With rev-vdW-DF2, we obtain for the splitting of surface-bound SiBr2I into surface-bound SiBrI and one bromine adatom on the molybdenum/silicon-terminated (110) face of tetragonal MoSi2 a breaking Br-Si bond distance at the TS of 3.32 angstrom, a ν‡ (magnitude of the imaginary frequency, fixed slab) of 24 cm-1, a q_Bader(ads) at the TS of -0.63 e and a ZPE correction to the forward barrier of 0.00 eV.